When an adatom of S on free-standing monolayer WS2 (2H) under 2% biaxial compression is calculated with HSE06, the stable charge state at midgap Fermi level is 0.00 e and the q of the only stable charge state is 0.00 e.
We ran rev-vdW-DF2 on the V_W–H_ad complex (V = vanadium) in free-standing ML 2H-WSe2 and found that its stable charge state at midgap Fermi level is 0.00 e.
We ran dielectric-dependent range-separated hybrid r²SCAN on a vacancy of B in free-standing monolayer h-BN and found that its stable charge state at midgap Fermi level is -1 e, its highest thermodynamically stable charge state is 0.00 e and its most negative stable charge state is -2 e.
When Nb on Mo's site in free-standing monolayer MoS2 (2H) under 2% biaxial compression is calculated with r²SCAN+rVV10, the stable charge state at midgap Fermi level is -1 e.